First-principles data

A neutral vacant Pt site (next to 6 La and 1 Ru) in La6RuPt2Pd intermetallic (R3, no. 146) (relative to the pure elements, supercell of 30 atoms) was studied in PBEsol, where its defect formation energy equals 2.2 eV.
Within mBEEF, a neutral Ga vacancy (next to 2 N) in Ga4Al4N5As3 (Cm) (32-atom cell, from the pure elements) (remark: doubtful: it includes the strain energy of another functional's geometry) is found to have a defect formation energy of 0.8 eV.